First-principles data

| Formula | Symmetry | Case | Method | Average outward movement of the atoms coordinating the defect site [Å] | Largest displacement magnitude among host-lattice atoms [Å] |
|---|---|---|---|---|---|
| TiSiC$_2$ | #156 | neutral Ti vacancy (V$_\text{Ti}$) (site 1 of 3), 36-atom cell | r²SCAN | 0.130 | 0.293 |
| ZrPtSe$_3$Te | #156 | neutral Zr antisite on the Pt site (Zr$_\text{Pt}$), 24-atom cell | r²SCAN+D3(BJ) | 0.167 | 0.214 |
| Be$_5$CdO$_6$ | #8 | neutral Be vacancy (V$_\text{Be}$) (site 3 of 5), 36-atom cell | DFT-LDA | 0.317 | 0.637 |
| AgAlTe$_2$ | #166 | neutral Ag antisite on the Al site (Ag$_\text{Al}$), 52-atom cell | GGA-PBE | 0.107 | 0.109 |
| Se | #152 | neutral lattice vacancy (V$_\text{Se}$), 27-atom cell | PBE+D3(BJ) | -0.118 | 0.154 |
| InGa$_3$Al$_2$N$_6$ | #156 | neutral In antisite on the Ga site (In$_\text{Ga}$) (site 2 of 3), 36-atom cell | GGA-PBEsol | 0.156 | 0.158 |
| ScGa$_3$Al$_2$N$_6$ | #156 | neutral N vacancy (V$_\text{N}$) (site 6 of 6), 36-atom cell | DFT-LDA | -0.015 | 0.180 |
| ordered Sn$_{0.25}$Si$_{0.25}$Ge$_{0.5}$ | #1 | neutral Si antisite on the Ge site (Si$_\text{Ge}$) (site 4 of 4), 32-atom cell | GGA-PBE | -0.046 | 0.048 |
| Si2CGe | R3m | neutral Ge-on-Si antisite (site 3 of 4), 32-atom cell | PBE+D3(BJ) | 0.063 | 0.063 |
| B2TaNbO8 | I-4m2 | neutral Ta-on-Nb antisite, 48-atom cell | GGA-PBE | 0.000 | 0.002 |
| MgSn$_2$SSe$_2$ | #164 | neutral Sn antisite on the S site (Sn$_\text{S}$), 24-atom cell | r²SCAN | 0.024 | 0.158 |
| Nb$_3$MoS$_4$Se$_4$ | #6 | neutral Se vacancy (V$_\text{Se}$) (site 2 of 4), 24-atom cell | PBE+D3(BJ) | 0.054 | 0.301 |